DFT results

compound & space group & method & elastic shear modulus [GPa] & tensile modulus [GPa] \\
\hline
Ag2MgSnSe4 & I-42m & r2SCAN & 13 & 36 \\
La5As4Se & Immm & r2SCAN+rVV10 & 44 & 110 \\
L12 YPd3 & - & r2SCAN & 58 & 154 \\
La2Al2Ge & Cmcm & r2SCAN & 46 & 112 \\
Sc16PtCu32Ga15 & Im-3m & r2SCAN & 44 & 118 \\
HgCd3Te4 & I-42m & r2SCAN+rVV10 & 14 & 37 \\
TlPrS2 & R-3m & r2SCAN+rVV10 & 26 & 66 \\
Ga2Si2O7 & P21/c & r2SCAN+rVV10 & 72 & 182 \\
LaBiO4 & P21/c & r2SCAN+rVV10 & 36 & 92 \\
2H delafossite AuAlO2 & - & r2SCAN+rVV10 & 78 & 206 \\
VFe14Ga & Cmmm & r2SCAN & 78 & 202 \\
CoThCl & R-3m & r2SCAN+rVV10 & 14 & 38 \\
Bi6TiO8(PO4)2 & C2 & r2SCAN+rVV10 & 43 & 109 \\
La4Sn3 & I-43d & r2SCAN+rVV10 & 30 & 75 \\
layered alpha-LiAlO2 & - & r2SCAN & 115 & 278 \\
CePt2Be2N & I4/mmm & PBEsol & 60 & 162 \\
NiCN2 & R-3m & r2SCAN+rVV10 & 45 & 122 \\
TiNb4Mo3 & Pmmm & r2SCAN & 60 & 163 \\
Ca2Rh5B4 & Fmmm & r2SCAN & 89 & 228 \\
elpasolite Cs2NaYBr6 & Fm-3m & r2SCAN+rVV10 & 12 & 30 \\
Mg7MnMo16O32 & I-42m & r2SCAN+U & 44 & 121 \\
Y3InS6 & Cmc21 & r2SCAN+rVV10 & 33 & 85 \\
TlSeS2 & P1 & r2SCAN+rVV10 & 5 & 14 \\
Th3CoCd3 & Fd-3m & r2SCAN & 31 & 82 \\